DFT results

Crystal & System & Theory & Remark & Result \\
\hline
amorphous Zn2SiO4 & reaction Zn-O + CH3OH → Zn-OCH3 + H-O of one molecule with one Zn-O bond, at one 2.11 Å bond picked as typical, with the attacked Zn bonded to 4 O, and the leaving O to 1 Si and 3 Zn at angles of 83°, 85° and 125° to the bond & r2SCAN+rVV10 & a learned potential made the glass; a higher saddle may lie on the way & calculated gap of the cell at Γ (at the transition state) 2.93 eV \\
non-crystalline SiO2 with 1 mol of OH per 6 mol of Si (simulation cell Si36O75H6) & reaction Si-O + HBr → Si-Br + H-O of one molecule with one Si-O bond, single reaction site picked for a low TS: breaking bond 1.63 Å, first shell of attacked Si 4 O, first shell of leaving O 2 Si, angle at leaving atom 136° & PBE0-D3(BJ) on r2SCAN+rVV10 geometries & the glass is a bond-switching model & calculated gap of the cell at Γ (before the molecule comes) 8.26 eV; calculated gap of the cell at Γ (with the molecule beside it, before it reacts) 7.21 eV; calculated gap of the cell at Γ (at the transition state) 6.29 eV; calculated gap of the cell at Γ (in the product) 7.36 eV \\
amorphous hydrogenated silicon-rich nitride (SiN:H) with 13 atomic percent hydrogen (simulation cell Si52N56H16) & reaction Si-H + HCl → Si-Cl + H2 of one molecule with one Si-H bond, scissile bond 1.48 Å, one site picked for a low-lying TS, Si reaction center bound to 1 H and 3 N, departing H bound to 1 Si & PBE0-D3(BJ) on r2SCAN+rVV10 geometries & the glass is a bond-switching model & calculated gap of the cell at Γ (before the molecule comes) 4.08 eV; calculated gap of the cell at Γ (with the molecule beside it, before it reacts) 4.09 eV; calculated gap of the cell at Γ (at the transition state) 4.02 eV; calculated gap of the cell at Γ (in the product) 4.06 eV \\
a-La2Si2O7 & reaction Si-O + HF → Si-F + H-O of one molecule with one Si-O bond, one reaction site chosen for a low transition state: 1.61 Å bond, attacked Si 4-fold coordinated by O, leaving O linked to 1 Si and 2 La, making angles of 121° and 125° with the bond & r2SCAN+rVV10 & a learned potential made the glass & calculated gap of the cell at Γ (before the molecule comes) 4.90 eV; calculated gap of the cell at Γ (with the molecule beside it, before it reacts) 4.90 eV \\
a-Nb2O5 & reaction Nb-O + NH3 → Nb-NH2 + H-O of one molecule with one Nb-O bond, single reaction site picked for a low TS: breaking bond 1.84 Å, first shell of attacked Nb 5 O, first shell of leaving O 2 Nb, angle at leaving atom 132° & PBE0-D3(BJ) on r2SCAN+rVV10 geometries & a learned potential made the glass & calculated gap of the cell at Γ (before the molecule comes) 4.87 eV; calculated gap of the cell at Γ (with the molecule beside it, before it reacts) 4.93 eV; calculated gap of the cell at Γ (at the transition state) 4.71 eV; calculated gap of the cell at Γ (in the product) 4.80 eV \\